First-principles data

Within r²SCAN+rVV10, Ti2CuSbO6 in Pbca is found to have a ΔE_f of -2.42 eV atom⁻¹.

Mo5P3 in Amm2 was studied in r²SCAN+rVV10, where its ΔE_f equals -0.46 eV atom⁻¹.